Simulation summary

formula; symmetry; system; method; remark; result; experimental value
CaLiBi intermetallic; P63/mmc; -; AM05; -; formation energy -0.78 eV per atom; -
TiVCu intermetallic; Cmmm; -; GGA-PBEsol; -; formation energy 0.01 eV per atom; -
WMoC; Pca21; -1.6% uniaxial strain along [001]; MACE-MPA-0 (machine-learned potential); -; "strain energy 3.274 meV/atom; uniaxial tensile stress (negative in compression) -5.219 GPa"; -
Hf5C4O; Immm; -; GAM; -; density of electronic states g(E) within roughly 0.2 eV on either side of the Fermi level 0.175 states/eV per atom; -
La2STeH2; P-3m1; uniaxial strain ε = +1% along [1-100]; GGA-PBEsol; -; "strain energy 0.746 meV/atom; uniaxial tensile stress (negative in compression) 1.222 GPa"; -
Ni5GeAs; P4/mmm; -; PET-OMat-S (machine-learned potential); -; "Hill shear modulus 67.82 GPa; Hill-averaged Young's modulus 180.0 GPa; C11 237.6 GPa; C12 128.2 GPa; C13 150.8 GPa; C33 230.2 GPa"; -
Na2Ba2UO2S4; P-1; -; rSCAN; -; calculated minimum direct band gap 1.422 eV; -
La3CoGa5; P-62m; -; GGA-PBEsol; -; atomic volume 21.0 Å³/atom; -
ScHgIn2 intermetallic; P4/mmm; -; BLYP; -; "density of electronic states g(E) within roughly 0.2 eV on either side of the Fermi level 0.404 states/eV per atom; ⟨vF⟩ 7.131 10⁵ m/s"; -
rock salt yttrium mononitride; Fm-3m; (110)-plane biaxial strain: +1.6%; SOGGA; -; calculated band gap 0.00 eV; unstrained YN (Fm-3m): band gap 1.5 eV
Zr2CrMnCo2 intermetallic; Cmcm; (100)-plane biaxial strain: -3%; HSE06; doubtful: it relaxed to a cell whose proportions differ from the given one's by over 8%; "density of electronic states g(E) within roughly 0.4 eV on either side of the Fermi level 0.542 states/eV per atom; spin polarization around the Fermi energy -12.46 %; maximum local spin moment 3.791 Bohr magnetons; strain energy 23.37 meV/atom; average of the two in-plane principal stresses (tension taken as positive) -7.038 GPa"; -
Nb2PtNi; P21/m; -; r²SCAN; doubtful; density of electronic states g(E) within roughly 0.2 eV on either side of the Fermi level 0.882 states/eV per atom; -